compound, symmetry, method, remark, top optical phonon [cm⁻¹]
Fe1 Ge3 V4, #140, MACE-MPA-0 (machine-learned potential), without LO-TO splitting, 350
Cs1 La1 Te2, #166, PBEsol, without LO-TO splitting, 140
Mg1 Pt2 Sr1 Zn1, #119, PBEsol, without LO-TO splitting, 285
C2 Ga1 Ge1 Hf4, #187, MACE-MPA-0 (machine-learned potential), without LO-TO splitting, 452